{"formula": "amorphous Sn38Ga31Zn23In8 oxide", "xc": "DFT (r2SCAN)", "remark": "a learned potential made the glass", "static dielectric constant ε_0": 13.764}
{"formula": "melt-quenched amorphous Al0.51Si0.49O1.75", "xc": "r2SCAN+rVV10", "remark": "a learned potential made the glass", "density ρ [g cm⁻³]": 2.63}
{"formula": "melt-quenched amorphous Si0.75B0.25O1.88", "xc": "r2SCAN+rVV10", "remark": "a learned potential made the glass; the cells have voids", "ε_∞": 2.14, "static dielectric constant ε_0": 3.67}
{"formula": "melt-quenched amorphous Zr0.86Bi0.09Ti0.05O1.96", "xc": "r2SCAN+rVV10", "remark": "a learned potential made the glass", "κ_min (Cahill-Pohl, 300 K) [W/(m K)]": 1.0, "Cahill-Pohl minimum thermal conductivity at high temperature [W/(m K)]": 1.2, "longitudinal acoustic (LA) sound velocity v_LA [km s⁻¹]": 5.59, "transverse acoustic velocity [km s⁻¹]": 2.85}
{"formula": "melt-quenched amorphous silicon calcium barium oxynitride (Si0.7Ca0.24Ba0.06O0.406N0.863)", "xc": "r2SCAN+rVV10", "remark": "a learned potential made the glass", "average Born effective charge of Ba [e]": 2.74, "average Born effective charge of Ca [e]": 2.40, "average Born effective charge of N [e]": -2.38, "average Born effective charge of O [e]": -2.08, "average Born effective charge of Si [e]": 3.09}
{"formula": "amorphous Si46Ge29Al13B12 oxide", "xc": "r2SCAN+rVV10", "remark": "a learned potential made the glass", "density ρ [g cm⁻³]": 2.759, "modulus of elasticity [GPa]": 58.384, "mean number of nearest neighbours around a cation": 3.904, "average bond length [Å]": 1.652, "energy of formation ΔE_f [eV atom⁻¹]": -2.551}
{"formula": "melt-quenched amorphous Te0.84As0.16", "xc": "a learned potential", "density ρ [g cm⁻³]": 5.723, "number density of atoms [atoms/nm³]": 28.923, "average coordination number Z": 2.575}
{"formula": "melt-quenched amorphous Sn0.46In0.27Hf0.16Ga0.11O1.81", "xc": "r2SCAN+rVV10", "remark": "a learned potential made the glass", "average Born effective charge of Ga [e]": 3.12, "average Born effective charge of Hf [e]": 4.84, "average Born effective charge of In [e]": 3.38, "average Born effective charge of O [e]": -2.16, "average Born effective charge of Sn [e]": 4.08}